Computed values

HSE06 hybrid DFT predicts that Ca2Pd3Pt3Al4 (space group Cmmm, #65) (remark: doubtful: the cell and its end members may not have kept one structure) has an energy of mixing from CaPt3Al2 and CaPd3Al2 in the P6/mmm structure of -11.82 meV/atom.